Computed values

Y₇RuBr₁₂ (R-3)
functional: r²SCAN
Curie transition temperature: 39 K
molecular-field ordering temperature: 65 K
Weiss temperature: 28 K
bandwidth of the spin-wave dispersion: 216 meV

Sr₂Ru₁₂P₇ (P-6)
functional: r²SCAN
optical dielectric constant (real part, 633 nm): 2.8
absorptive part ε_2 of the complex permittivity for 633 nm light: 24

Tm₂AlSi₂ (Immm)
functional: r²SCAN
mean atoms-in-molecules (AIM) basin volume for Tm: 16.2 Å^3
mean atoms-in-molecules (AIM) basin volume for Al: 14.1 Å^3
mean atoms-in-molecules (AIM) basin volume for Si: 25.3 Å^3

Fe₁₄GaGe (Cmmm)
functional: r²SCAN
germanium 4s occupation number per atom: 1.5
occupied Ge 4s band center relative to the Fermi level: -9.86 eV
germanium 4p occupation number per atom: 3.3
occupied Ge 4p band center relative to the Fermi level: -4.58 eV

VCr₅Si₂ (P-4m2)
functional: r²SCAN
atomic volume: 11.6 Å^3/atom

MgNiRhSn (F-43m)
functional: r²SCAN
small-sphere absorption in water over the 400–700 nm range: 21 μm²/μm³
small-sphere absorption in water over the 700–1350 nm range: 9.5 μm²/μm³

Ba2La2Cu2Fe2O11 (P4mm)
functional: r²SCAN+U
heat of formation: -2.27 eV/atom

Tm2O2S (P-3m1)
functional: r²SCAN
average Tm Bader charge: 2.12 e
average O Bader charge: -1.42 e
average S Bader charge: -1.40 e